Compound; Symmetry; Case; Theory; Remark; ¹⁴N isotropic hyperfine coupling constant [MHz]; ¹⁴N dipolar HFCC A_dip (A∥ = A_iso + 2A_dip) [MHz]; e²Qq/h (¹⁴N) [MHz]; net unpaired spin inside the atomic Voronoi polyhedron [electrons]
AlN (aluminum nitride); -; nearest-neighbor B_Al–V_N pair, charge 0, spin 1/2, about Cs symmetry, nucleus: N with 1 B at 1.60 Å and 3 Al at 1.90 to 1.94 Å, 1.6 Å from the atom with the most spin; DD-PBE0 on HSE06 geometries; -; 14.1; 1.81; 1.35; 0.045
GaN (gallium nitride); -; nearest-neighbor Mn_Ga–V_N pair, charge +2, spin 3/2, about Cs symmetry, nucleus: N with 1 Mn at 1.91 Å and 3 Ga at 1.98 to 1.99 Å, 1.91 Å from the atom with the most spin; PBEsol on HSE06 geometries; may be spin-contaminated; -3.08; -1.49; 0.76; 0.001
h-BN; P63/mmc; Mg on B's site next to Si on B's site, at the measured lattice, charge +1, spin 1/2, about C1 symmetry, nucleus: N with 2 B at 1.43 to 1.44 Å and 1 Mg at 2.00 Å, with the most spin; PBEsol on HSE06 geometries; -; 32.4; 27.5; 2.87; 0.535